Simulation summary

Formula, Space group, Case, Theory, Remark, Result
surface reaction Al(CH3CH(CH2)CH3)3I(ads) → Al(CH3CH(CH2)CH3)3(ads) + I(ads) on Al3Ti(110) with Al termination, -, -, optB88-vdW//rev-vdW-DF2, the same calculation in rev-vdW-DF2 missed its lab check; no saddle was found on the path, "maximum energy along the proposed reaction path, relative to the adsorbed reactant 0.21 eV"
Ru(PF3)4(a) → Ru(PF3)3(a) + PF3(a) on the ruthenium (0001) surface, -, -, r2SCAN+rVV10//rev-vdW-DF2, this method puts whole depositions too far uphill, ΔE of reaction with adsorbates at infinite separation -1.18 eV
"I_Si in WSi2(112) (tetragonal phase, Si termination, depth 4.4 Å)", -, -, RPBE on rescaled rev-vdW-DF2 geometries, the same calculation in rev-vdW-DF2 missed its lab check on pure metals, "E_sub (I from HI(g) − ½H2(g), Si to Si(s)) 4.83 eV"
hydroxylated SiO2(101) in the α-cristobalite phase with 4.9 single (Q³) silanol sites per nm², -, "reaction O-H* + Ru(EtCp)2 → O-Ru(EtCp)* + EtCpH (Ru(EtCp)2 = bis(ethylcyclopentadienyl)ruthenium) at a full inhibitor layer of (dimethylamino)trimethylsilane (bound by SiMe3(NMe2) + H* → SiC3H9* + C2H7N; 2.5 per nm²), less one molecule per cell,, 1.63 nm² supercell", optB88-vdW//r2SCAN+rVV10, not checked against measurements; the separated products may be too high, reaction energy from the separated reactants to the separated products 1.65 eV
zirconium palladium silicide (ZrPdSi), Pnma, "after r2SCAN structural relaxation, unit cell with b < a < c", r2SCAN with spin–orbit coupling, "its Fermi surface is small, so slight doping could change this greatly", "a-axis ρ₀λ figure of merit in the constant-mean-free-path approximation 172 ×10⁻¹⁶ Ω m²; (ρ₀λ)_b, constant mean free path 116 ×10⁻¹⁶ Ω m²; product of bulk resistivity and electron mean free path for current along c, with constant mean free path 194 ×10⁻¹⁶ Ω m²; ρλ (constant λ, from direction-averaged σ) 153 ×10⁻¹⁶ Ω m²"
bare Nb(110) surface, -, "etch step CH3Cl(g) → CH3 (on 3 Nb) + Cl (on 3 Nb) (CH3Cl breaking its C-Cl bond), 1.23 nm² surface cell", r2SCAN+rVV10, a structure isn't fully relaxed, zero-point correction to the activation barrier from the adsorbed state -0.07 eV; ZPE correction to the transition-state energy (vs. separated reactants) -0.05 eV
the gas-phase reaction CH2NH → HCN + H2, -, -, r2SCAN-D4//PBE0-D3(BJ), the same calculation in ωB97M-V missed its lab check on main-group barriers, "ΔH‡(298 K), single step 383.1 kJ/mol"
boron nitride (BN), F-43m, "B vacancy, charge -1, spin 1, about Cs symmetry, nucleus: B with 4 N at 1.49 to 1.58 Å, 3.06 Å from the atom with the most spin", PBEsol on HSE06 geometries, not a gapped ground state in this method, isotropic component of the boron-11 hyperfine interaction -4.37 MHz; dipolar hyperfine coupling T of ¹¹B (A∥ = a_iso + 2T) 0.82 MHz; ¹¹B quadrupolar coupling constant CQ -0.83 MHz; spin-up minus spin-down electron count in the atom's Voronoi cell -0.001 electrons
clean CoSi2(111) with the surface stacking sequence Si/Co/Si, -, "surface Si atom (bonded to 3 Co and 2 Si, and to C and Mg of the adsorbate; level with the adsorbate-free surface's top heavy atom) beside intact adsorbed MgCp2, adsorbed at an areal density of 0.91/nm²", r2SCAN on r2SCAN+rVV10 geometries, "partly dissociated, with a bond stretched by over 18%", Bader charge on Si in the ground state 0.77 e; atoms-in-molecules (AIM) charge on Si with the core vacancy present and its charge counted -0.23 e
aqueous cleavage of the Si-N bond of Si(OH)2-NH in the ring Si(OH)2NH(SiH2NH)3 (a cluster model of silicon nitride) by F⁻, -, "3 extra explicit H2O, [etchant] = 1 M, associative alternative to the lowest pathway found", r2SCAN-D4/SMD//B3LYP-D4, this method missed its lab check; ωB97M-V's Si-N barriers are far below those from measured etch rates, Gibbs energy of activation at 25 °C taken as the largest increase from the reactants or any preceding minimum 64.0 kJ/mol
otherwise H-saturated Ge(001)(2×1), -, "reaction SnH3* → SnH* + H2(g) (elimination from an adsorbed fragment; the group's H leaves with one of its own H atoms) at the two atoms of one dimer (Ge-SnH3 and Ge-H), 2.56 nm² surface cell", rev-vdW-DF2//r2SCAN+rVV10, not checked against measurements; the surface rearranged as it relaxed, "ΔE to the non-interacting products (reaction energy) 0.32 eV; reaction energy to the adsorbed products, before desorption 0.27 eV; product desorption energy 0.05 eV"
a-InGaO (In:Ga = 1:2), -, "Ga atom (bonded to 5 O; 3.61 Å from the defect) at an O vacancy (charge 0; the missing O was bonded to 1 In and 3 Ga; nearest metals In at 1.8 Å, Ga at 1.9 Å, Ga at 2.3 Å, Ga at 2.3 Å and Ga at 3.2 Å)", r²SCAN, not checked against measurements; a learned potential made the glass; with the core hole its sign may differ, "Ga 1s binding energy shift in the initial-state approximation, relative to the Ga mean in the pristine film -0.25 eV; initial-state Ga 1s core-level binding energy shift relative to the same atom in the defect-free structure -0.14 eV"